Computed values

In3Ga3N5As [P3m1]
functional: SevenNet-0 (machine-learned potential)
elastic constant C44: 29.79 GPa
Poisson's ratio (Hill average): 0.330
Vickers hardness (empirical estimate): 4.918 GPa
longitudinal speed of sound in a polycrystal: 4.579 km/s
transverse speed of sound in a polycrystal: 2.308 km/s
elastic Debye temperature: 307.0 K

Pt2Pd2Co5 [C2/m]
functional: GGA-PBEsol
volume: 13 Å³/atom